First-principles data

IrSi (space group Pnma), Sn on Ir's site; RPBE on r2SCAN geometries (remark: not checked against measurements); solution energy (against bulk Sn and bulk Ir) 2.12 eV
TiSi2 (titanium disilicide) (space group Cmcm), Pd_i; PBEsol on r2SCAN geometries (remark: not checked against measurements); solution energy (against bulk Pd) 1.66 eV
Ti3SiC2 (titanium silicocarbide) (space group P6_3/mmc), bound O–vacancy pair, with the vacancy on the Ti site,, the lowest of the inequivalent Ti sites, O next to 3 Ti, one Si atom moved from its own site to a site of Ti, including the vacancy's formation, O taken from O2 gas, removed Ti referred to the pure element; RPBE on rescaled r2SCAN geometries (remark: not checked against measurements); solution energy (without zero-point energy) 1.19 eV; solution energy (with zero-point energy from r2SCAN) 1.22 eV
a-GeS2, one CO molecule, at one cell's lowest site, centred 3.73 Å from the nearest atom of the undisturbed glass, closest contact O to S 3.42 Å; PBE0-D3(BJ) on r2SCAN+rVV10 geometries (remark: not checked against measurements; a learned potential made the glass); solution energy (from the free gas, negative if bound) -0.31 eV
TaN (tantalum mononitride) (space group P-62m), Cr_Ta, the lowest of the inequivalent sites; PBEsol on r2SCAN geometries (remark: not checked against measurements; may not be converged with the cell's size); solution energy (against bulk Cr and bulk Ta) 1.84 eV
TaSi2 (tantalum disilicide) (space group P6_222), Sn_Si, rich limits set by the pure elements or spontaneous vacancies, ignoring other compounds; optB86b-vdW on r2SCAN geometries (remark: not checked against measurements); solution energy (Ta-rich, Sn from bulk Sn) 1.00 eV; solution energy (Si-rich, Sn from bulk Sn) 1.68 eV
single interstitial P atom in a-Ru50Ta50, relaxed from the largest voids, mean over sites; r²SCAN (remark: not checked against measurements; a learned potential made the glass); solution energy (against bulk P) -1.73 eV; solution energy at the easiest hop's saddle (against bulk P) -0.59 eV
single interstitial In atom in a-LaAlO3, charge 0, mean over cells' lowest sites; PBEsol on r2SCAN geometries (remark: not checked against measurements; a learned potential made the glass; charge or spin leaves the guest in some cells); solution energy (against bulk In) 2.30 eV; solution energy (against a free In atom) -0.43 eV
Mo2C (space group Pbcn), Os on Mo's site, rich limits set by the pure elements or spontaneous vacancies, ignoring other compounds; RPBE on r2SCAN geometries (remark: not checked against measurements); solution energy (Mo-rich, Os from bulk Os) 1.15 eV; solution energy (C-rich, Os from bulk Os) 0.88 eV
Ni2Al3 (space group P-3m1), Fe_Al, the lowest of the inequivalent sites, rich limits set by the pure elements or spontaneous vacancies, ignoring other compounds; optB86b-vdW on r2SCAN geometries (remark: not checked against measurements); solution energy (Ni-rich, Fe from bulk Fe) 0.80 eV; solution energy (Al-rich, Fe from bulk Fe) 1.82 eV
Ti5Si3 (pentatitanium trisilicide) (space group P6_3/mcm), Zr_Ti, the lowest of the inequivalent sites; RPBE on r2SCAN geometries (remark: not checked against measurements); solution energy (against bulk Zr and bulk Ti) -0.13 eV
Ta4N3 (space group I4/mmm), Li_i, vacancy-ordered rock-salt structure; RPBE on r2SCAN geometries (remark: not checked against measurements); solution energy (against bulk Li) 3.78 eV